First-principles data

## Al₂SbBi [No. 115]
DFT-LDA results
lattice constant a: 4.398 Å
lattice parameter c: 6.199 Å

## ZrTa₂C₃ [No. 164]
DFT (PBEsol) results
lattice constant a: 3.189 Å
lattice parameter c: 7.821 Å
mass density: 11.79 g/cm^3
average nearest-neighbor distance ⟨dNN⟩: 2.241 Å
minimum atomic pair distance r_min: 2.225 Å

## GaAlP2 [P-4m2]
r2SCAN meta-GGA results
lattice constant a: 3.867 Å
lattice parameter c: 5.463 Å
mass density: 3.225 g/cm^3
average nearest-neighbor distance ⟨dNN⟩: 2.367 Å
avg. distance from P to its 4 NNs: 2.367 Å

## Pb₃Cd₂Te₅ [No. 12]
DFT (PBEsol) results
lattice constant a: 14.60 Å
cell length b: 4.430 Å
lattice parameter c: 10.78 Å
mass density: 8.077 g/cm^3
average nearest-neighbor distance ⟨dNN⟩: 3.062 Å
β (conventional cell): 118.9 degrees

## ordered Hf₀.₂₅Ti₀.₇₅Si₂ [No. 38], In replacing Si (In_{Si}) (next to 2 Hf, 6 Si and 4 Ti), 12.5% In
DFT (PBE) results
lattice constant a: 7.408 Å
cell length b: 3.617 Å
lattice parameter c: 14.08 Å
mean dopant-site bond length (CN = 12): 2.912 Å
relative change in volume per atom: 5.654 %

## beta-Ti3Au [Pm-3n], Hf substituting for Ti, 4.17% Hf
r2SCAN meta-GGA results
lattice constant a: 5.103 Å
mean dopant-site bond length (CN = 14): 2.993 Å
relative change in volume per atom: 0.900 %

## LiAgCl₂ [No. 160], Se replacing Cl (Se_{Cl}) (next to 1 Ag and 3 Li), 1 in 14
DFT (PBEsol) results
lattice constant a: 4.005 Å
lattice parameter c: 19.70 Å
mean dopant-site bond length (CN = 4): 2.518 Å
relative change in volume per atom: 0.452 %

## zinc blende AlAs [No. 216], Cd replacing Al (Cd_{Al}), 1 in 16
DFT (PBEsol) results
lattice constant a: 5.704 Å
mean dopant-site bond length (CN = 4): 2.586 Å
relative change in volume per atom: 1.031 %

## ordered Ga₀.₅Al₁.₅O₃ [No. 146], F replacing O (F_{O}) (site 1 of 2), 1 in 24
DFT (PBEsol) results
lattice constant a: 4.874 Å
lattice parameter c: 13.20 Å
mean dopant-site bond length (CN = 4): 2.123 Å
relative change in volume per atom: 2.142 %

## ordered W₀.₇₅Mo₀.₂₅S₂ [No. 25], P replacing S (P_{S}) (site 1 of 4), 1 in 16
PBE+D3(BJ) results
lattice constant a: 3.165 Å
cell length b: 11.93 Å
lattice parameter c: 5.479 Å
mean dopant-site bond length (CN = 3): 2.415 Å
relative change in volume per atom: -0.945 %

## hcp Ru [P63/mmc]
DFT (PBEsol) results
lattice constant a: 2.692 Å
lattice parameter c: 4.245 Å
mass density: 12.60 g/cm^3
average nearest-neighbor distance ⟨dNN⟩: 2.631 Å
minimum atomic pair distance r_min: 2.631 Å
expt.: a = 2.71 Å (surface lattice constant of (0001)), density 12.45 g/cm³ (hexagonal)

## Ga₂AlP₃ [No. 156], Sn replacing Ga (Sn_{Ga}) (site 2 of 2), 1 in 8
DFT (PBE) results
lattice constant a: 3.934 Å
lattice parameter c: 9.584 Å
mean dopant-site bond length (CN = 4): 2.544 Å
relative change in volume per atom: 2.625 %